According to PBE+U, GdSmNi$_{4}$B$_{4}$ (P4/mmm, tetragonal) has a cell volume per atom of 12.4 Å³ per atom. At the LDA level, PbCrSi (C2, monoclinic) shows an electronic density of states near the Fermi level (within about 0.2 eV) of 0.850 states/eV per atom, a spin polarization P close to the Fermi level of 19.90 % and a maximum spin magnetic moment on a single atom of 1.799 μB.